Computed values

Sr2NiGa (R3m) was studied in r²SCAN+rVV10, where its permittivity at 633 nm (ε1) equals -7.3 and its permittivity at 633 nm (ε2) equals 8.1. AgZrHf2 (P4/mmm) was studied in r²SCAN, where its electrons per atom (filled shells, Hf 5d) equals 3.0, its band centre from the Fermi level (filled shells, Hf 5d) equals -1.59 eV, its electrons per atom (filled shells, Zr 4d) equals 3.2, its band centre from the Fermi level (filled shells, Zr 4d) equals -1.56 eV, its electrons per atom (filled shells, Ag 4d) equals 9.7 and its band centre from the Fermi level (filled shells, Ag 4d) equals -5.52 eV. AgBrCl2 (R-3m) was studied in r²SCAN+rVV10, where its mean Bader charge (Ag) equals 0.65 e, its mean Bader charge (Br) equals 0.16 e and its mean Bader charge (Cl) equals -0.41 e. Ru2Ca2GeSi (P4mm) was studied in r²SCAN, where its plasma frequency equals 2.28 eV, its rms Fermi velocity equals 3.48 ×10⁵ m/s, its resistivity times mean free path equals 35.0 ×10⁻¹⁶ Ω m², its lowest plasma frequency equals 1.23 eV, its highest plasma frequency equals 2.66 eV and its resistivity times mean free path along best axis equals 26.8 ×10⁻¹⁶ Ω m². Within r²SCAN, HgAgLa (P-6m2) is found to have a width of hyperbolic range of 0.00 eV and a mean interband ε2 from 800 to 2500 nm of 44. AuPd6Mn2 (Fmmm) was studied in r²SCAN, where its formation energy equals -0.3 eV per atom. PtSc2Si (P2_1/m) was studied in r²SCAN, where its elastic constant (C11) equals 208 GPa, its elastic constant (C12) equals 89.4 GPa, its elastic constant (C13) equals 67.7 GPa, its elastic constant (C22) equals 193 GPa, its elastic constant (C23) equals 102 GPa and its elastic constant (C33) equals 133 GPa. Within HSE06, CeI3O9 (P2_1/c) is found to have a calculated least direct gap of 3.15 eV. Within r²SCAN, SrPdGa3 (I4mm) is found to have a bulk modulus of 72 GPa. Within r²SCAN, Zn6CuPd (C2/m) is found to have a states at the Fermi level per eV per atom of its element (Pd 4d) of 0.13, a states at the Fermi level per eV per atom of its element (Cu 3d) of 0.062 and a states at the Fermi level per eV per atom of its element (Zn 3d) of 0.005. Within r²SCAN, Ni2LaBa (Amm2) is found to have a nearest neighbours (Ni–Ni) of 2.37 Å, a nearest neighbours (La–Ni) of 2.76 Å and a nearest neighbours (Ba–Ni) of 3.28 Å. Within r²SCAN, DyRhSn (P-62m) is found to have a resistivity times mean free path along worst axis of 29.0 ×10⁻¹⁶ Ω m². Within r²SCAN, LiGaSe2 (Pna21) is found to have a bulk modulus of 39 GPa. ordered YAs0.2P0.8 (Immm) was studied in r²SCAN, where its band centre from the Fermi level (filled shells, P 3p) equals -2.22 eV. KOs2O6 (P-1) was studied in r²SCAN, where its field gradient Vzz (K) equals -1.36 ×10²¹ V/m², its field gradient's asymmetry (K) equals 0.71, its quadrupole coupling size (K) equals 1.98 MHz and its highest NQR line (K) equals 1.07 MHz. Within r²SCAN+rVV10, Ba2NiSb2 (C2/m) is found to have a states at the Fermi level per eV per atom of its element (Ba 5d) of 0.26, a states at the Fermi level per eV per atom of its element (Ni 3d) of 1.30, a states at the Fermi level per eV per atom of its element (Sb 5s) of 0.015 and a states at the Fermi level per eV per atom of its element (Sb 5p) of 0.51. Within r²SCAN, Ga2V5Ti (P-4m2) is found to have a states at the Fermi level per eV per atom of its element (Ti 3d) of 1.11, a states at the Fermi level per eV per atom of its element (V 3d) of 1.00, a states at the Fermi level per eV per atom of its element (Ga 4s) of 0.020 and a states at the Fermi level per eV per atom of its element (Ga 4p) of 0.27. CdY6Si2S14 (P3) was studied in r²SCAN, where its electron mass (in the ab plane) equals 1.1 m_e and its electron mass (along c) equals 0.66 m_e. Within r²SCAN + SOC, weberite-type La3TaO7 (Cmcm) is found to have a valence spin splitting of 0.00 meV, a valence spin splitting coefficient α of 0.00 eV Å, a conduction spin splitting of 0.00 meV and a conduction spin splitting coefficient α of 0.00 eV Å. Within r²SCAN, NbTaC (C2/m) is found to have a mean interband ε2 from 800 to 2500 nm of 37. Within r²SCAN, Nb3S5 (P1) is found to have a shear modulus of 62.7 GPa, a Young's modulus of 153 GPa, a Poisson ratio of 0.22, a density of 4.95 g/cm³, a hydrostatic bulk modulus of 86.3 GPa and a universal anisotropy index of 0.29. Within r²SCAN, In4LaSr (Imm2) is found to have a mean Bader charge (Sr) of 1.31 e, a mean Bader charge (La) of 1.31 e and a mean Bader charge (In) of -0.65 e. Within r²SCAN+rVV10, CaSnSe2 (P4/nmm) is found to have an electrons per atom (filled shells, Sn 5s) of 1.9, a band centre from the valence band top (filled shells, Sn 5s) of -6.27 eV, an electrons per atom (filled shells, Sn 5p) of 1.7, an electrons per atom (filled shells, Se 4p) of 5.0 and a band centre from the valence band top (filled shells, Se 4p) of -3.35 eV. Within r²SCAN+rVV10 shifted to the HSE06 gap, GaCaBa2Te5 (Cmc2_1) is found to have a calculated onset above band gap of 0.26 eV, an onset of direct absorption at 10 per μm of 0.93 eV, a direct absorption at 589 nm of 11 per μm and an efficiency of an ideal solar cell 0.5 μm thick by direct absorption of 15.1 %. Within r²SCAN, Zr2ScGe2 (P4/mbm) is found to have a mean Bader basin volume (Sc) of 12.6 Å³, a mean Bader basin volume (Zr) of 17.9 Å³ and a mean Bader basin volume (Ge) of 24.7 Å³. Within r²SCAN, La2CoNiC (P4/mmm) is found to have a nearest neighbours (Co–C) of 1.80 Å, a nearest neighbours (La–C) of 2.64 Å and a nearest neighbours (La–Ni) of 3.19 Å. nickel(II) diselenite (NiSe2O5) (C2/c) was studied in r²SCAN+U+rVV10 shifted to the HSE06 gap, where its refractive index at 589 nm (along b) equals 2.02, its refractive index at 589 nm (at 3° from a) equals 2.10 and its refractive index at 589 nm (nearly perpendicular to the ab plane) equals 2.11. MoNiB (Pnma) was studied in r²SCAN, where its resistivity times mean free path along worst axis equals 15.2 ×10⁻¹⁶ Ω m². Within r²SCAN+rVV10 shifted to the HSE06 gap, C6H8ClNO (P2_1/c) is found to have an onset of direct absorption at 1 per μm of 4.35 eV, a calculated onset above band gap of 0.00 eV, an onset of direct absorption at 10 per μm of 4.66 eV, a direct absorption at 589 nm of 0.00 per μm and an efficiency of an ideal solar cell 0.5 μm thick by direct absorption of 0.0 %. SnCdCs2O4 (I-4) was studied in r²SCAN, where its field gradient Vzz (Cd) equals 7.53 ×10²¹ V/m², its field gradient's asymmetry (Cd) equals 0.00, its field gradient Vzz (Sn) equals 4.47 ×10²¹ V/m², its field gradient's asymmetry (Sn) equals 0.00, its field gradient Vzz (O) equals 9.22 ×10²¹ V/m² and its field gradient's asymmetry (O) equals 0.25. Within r²SCAN, Ga2ZnAg (C2/c) is found to have a field gradient Vzz (Ga) of -8.39 ×10²¹ V/m², a field gradient's asymmetry (Ga) of 0.35, a quadrupole coupling size (Ga) of 34.7 MHz and a highest NQR line (Ga) of 17.7 MHz. VYKBr6 (P-31c) was studied in HSE06, where its calculated band gap equals 4.0 eV.